Calculations on the etch step (*Si)2(*SiCl)Si• + BCl3(g) → (*Si)2(*SiCl)SiCl + BCl2(g) (the dangling bond taking Cl from BCl3) on silicon (100)-(2×1) with a single chlorine on each dimer atom (1.18 nm² surface cell) with HSE06-D3(BJ)//r²SCAN+rVV10 (remark: not checked against measurements) yield a binding energy of the reactant on the surface before reaction (negative if bound) of -0.39 eV, a net reaction energy including product desorption, relative to the separated reactants of 0.91 eV, a reaction energy with products still adsorbed, relative to the separated reactants of 0.64 eV and an E$_{des}$ of the gaseous product of 0.27 eV.